crystal, space group, case, theory, remark, net magnetic moment μ [μB/atom], experiment
CoPt2Ni, No. 47, -, DFT-r2SCAN, -, 0.94, -
VSnS2Se2, No. 6, "2D sheet, layer count 2", DFT (LDA), "doubtful: differences from other cells or methods may come from unequal k-meshes, smearings or other settings", 0.08, -
Co3Ru, No. 194, "(0001) slab, film 6.0 angstroms in thickness", DFT-r2SCAN, -, 1.64, -
CoFe, -, "(110)-cut slab, ca. 8 Å thick", WC, -, 2.25, -
FeAl, -, "(110)-cut slab, ~8 Å thick, outermost Al replaced by Sn", DFT (LDA), -, 1.02, -
MnNi3, -, "(111)-cut slab, ~8 Å thick, outermost Ni replaced by Pd", WC, -, 1.18, -
rock-salt MnO, Fm-3m, "(001) surface, 6.7 Å film", DFT (LDA), not the ground state, 2.45, -
VSn2S6, C2/m, "sheet, 1 layer", PBE+D3(BJ), -, 0.11, -
MnZnSe2, P3m1, "(11-20) surface, 4.0 Å film", DFT (LDA), -, 1.25, -
CrSBr, No. 59, "2D sheet, thickness 1 layer", PBE+rVV10L+U, -, 1.00, -
CaCu5-type GdCo5, -, -, DFT-PBE, -, 2.37, "saturation moment per atom 0.2 μB (hexagonal, 0 K)"
TiBiRu2O6, R3, -, revPBE, -, 0.07, -
Co2Ni2Cu3Pd, Pmm2, -, DFT-PBE, -, 0.57, -
Mn2FeCoPd2Ni10, No. 139, -, DFT-PBE, -, 1.16, -
epsilon-FeSi, -, "(001) slab, film 8.8 angstroms in thickness", DFT-PBEsol, -, 0.25, -
PtNi3, C2/m, "(110) surface, 8.8 Å film", DFT-PBE, -, 0.65, -